| formula | symmetry | functional | remark | energy of mixing from Ba2ScAsO6 and Ba2ScAsS6 in the Fm-3m structure [meV/atom] |
|---|---|---|---|---|
| Ba2ScAsS2O4 | I4/mmm | SCAN | doubtful: it includes the strain energy of another functional's geometry | 262.7 |